Computed values

Calculations on Ti2V3S4Se6 in P3m1, #156 with rVV10 yield a volume per atom of 20.4 Å³ per atom. Calculations on Cs2KH6N3 in Cm with HSE06 hybrid DFT yield a volume per atom of 17.8 Å³ per atom.